Computed values

Compound, Case, Functional, Remark, "Reaction energy of filling the O vacancy (negative if favourable) (from ½N2, charge 0 when empty and -1 when filled, Fermi level at the conduction band minimum) [eV]", "Reaction energy of filling the O vacancy (negative if favourable) (from ½N2, charge +2 when empty and -1 when filled, Fermi level at the conduction band minimum) [eV]"
"nitrogen incorporated in place of oxygen in an amorphous oxide of In, Ga and Zn in the atomic ratio 5:1:3", "original O-site coordination: 1 Zn + 2 In at 1.99, 2.05 and 2.09 Å, respectively", HISS, "a learned potential made the glass; not checked against measurements, and a related check on crystals missed; one site in one model", 1.32, 0.48
"nitrogen incorporated in place of oxygen in an amorphous oxide of In, Ga and Zn in the atomic ratio 1:4:1", "site: O, original bonds: O–Ga 1.81 Å, O–Ga 1.87 Å, O–Zn 1.94 Å", DD-PBE0, "a learned potential made the glass; not checked against measurements, and a related check on crystals missed; one site in one model", -0.57, -2.02